First-principles data

* Co2Ti2SiGe [P-6m2]: PET-OMat-S (machine-learned potential) ΔE_f -0.26 eV/atom
* Ta5As4 [I4/m]: PET-OMAD-S (machine-learned potential) ΔE_f -0.56 eV/atom
* SrPbHfTiO6 [Pmmm]: DFT (PBEsol) (remark: doubtful: it includes the strain energy of another functional's geometry) ΔE_f -2.85 eV/atom
* Li2TaNbO6 [R3]: revTPSS (remark: doubtful: it includes the strain energy of another functional's geometry) ΔE_f -2.53 eV/atom
* PbSrHfZrO6 [F-43m]: DFT (PBE) ΔE_f -2.99 eV/atom
* LaNi2Sn2 [I4/mmm]: PET-OMat-S (machine-learned potential) ΔE_f -0.52 eV/atom
* Sc4Os2InAl [Pmmm]: PET-OMat-S (machine-learned potential) ΔE_f -0.51 eV/atom
* ZrNb3Si4 [Pm]: DFT (PBE) ΔE_f -0.65 eV/atom
* MnFeCo6 [P4/mmm]: DFT (PBEsol) ΔE_f 0.05 eV/atom
* CoPtNi6 [P4/mmm]: DFT (PBEsol) ΔE_f -0.02 eV/atom
* PtAuGe2 [Pnnm]: SevenNet-l3i5 (machine-learned potential) ΔE_f -0.23 eV/atom
* ThNiSn [F-43m]: SevenNet-l3i5 (machine-learned potential) ΔE_f -0.70 eV/atom
* WPBr [P-6m2]: PBE+D3(BJ) ΔE_f 0.12 eV/atom
* Ge2SbAlTe5 [P3m1]: optB88-vdW (remark: doubtful: it includes the strain energy of another functional's geometry) ΔE_f -0.20 eV/atom
* HfZr3CN3 [Amm2]: DFT (PBEsol) ΔE_f -1.75 eV/atom
* IrNi3Si4 [Pm]: r2SCAN meta-GGA (remark: doubtful: it includes the strain energy of another functional's geometry) ΔE_f -0.54 eV/atom
* ZrSnS4, sheet: PET-OMat-S (machine-learned potential) ΔE_f -0.92 eV/atom
* CdAg [Pm-3m]: DFT-LDA ΔE_f -0.08 eV/atom [experimental value: formation enthalpy = -10.9 kJ/mol, or -0.0565 eV/atom (298 K)]
* TiVO4 [Cmmm]: SCAN (remark: doubtful: it includes the strain energy of another functional's geometry) ΔE_f -2.99 eV/atom
* Ta5TiC6 [C2/m]: optB88-vdW (remark: doubtful: it includes the strain energy of another functional's geometry) ΔE_f -0.82 eV/atom
* CuSb2GaTe5 [P3m1]: rSCAN (remark: doubtful: it includes the strain energy of another functional's geometry) ΔE_f -0.08 eV/atom
* phenacite-type trigermanium tetranitride: DFT (PBEsol) (remark: doubtful) ΔE_f -0.14 eV/atom [experimental value: Ge3N4 (phase not stated): formation enthalpy = -65.3 kJ/mol (298 K)]
* RuNi2Cu [R3m]: PBE+D2 (remark: doubtful: it includes the strain energy of another functional's geometry) ΔE_f 0.16 eV/atom
* Al4P3As [Cm]: PBEsol+D3 (remark: doubtful: it includes the strain energy of another functional's geometry) ΔE_f -0.53 eV/atom
* Hf2ZrSnO8 [Pmm2]: DFT (PBE) ΔE_f -2.98 eV/atom
* ScSbTe3, sheet: DFT (PBEsol) ΔE_f -0.63 eV/atom
* MgSiAs2O8 [Amm2]: TPSS (remark: doubtful: it includes the strain energy of another functional's geometry) ΔE_f -1.65 eV/atom
* Rb2GeSnIBr5 [Pmmm]: DFT (PBEsol) ΔE_f -1.22 eV/atom
* CuHgI4 [P-4m2]: vdW-DF2 ΔE_f -0.57 eV/atom
* Ba2RuMnBi4 [I-4m2]: AM05 (remark: doubtful: it includes the strain energy of another functional's geometry) ΔE_f -0.13 eV/atom
* CdCrO2 [P21/m]: DFT (PBEsol) ΔE_f -1.13 eV/atom
* wurtzite indium monoantimonide: MACE-MPA-0 (machine-learned potential) ΔE_f -0.12 eV/atom [experimental value: InSb (zincblende, F-43m): formation enthalpy = -30.5 kJ/mol (300 K)]